First-principles data

compound	space group	method	energy width of the hyperbolic regime [eV]	metric chroma (C*)	CIE L*	a* (redness/greenness)	CIE b*	lowest of the three principal plasma energies [eV]
B4 Ca1 Ta1	No. 191	r2SCAN meta-GGA	0.00	13	77	-2	13	3.37
La2Pt4AlSi3	P-4m2	r2SCAN meta-GGA	0.00	7	70.9	7	0.0	2.20